a free-standing (010) film of 6 cation layers cut from antipolar orthorhombic (Pbca) HfO2, indexed on a 10.0 × 5.2 × 5.0 Å cell, with 2 × (O replaced by NH) on each face per 50 Å² cell
functional: one-shot HSE06 on r2SCAN+rVV10 orbitals and geometries
remark: not checked against measurements; sensitive to the arrangement of H; the k-mesh can miss a band edge
mean ionization potential (IP) of the top and bottom surfaces: 7.36 eV
electron affinity E_vac − EC (avg. of both sides): 2.50 eV
theoretical band gap Eg (counting any surface states): 4.86 eV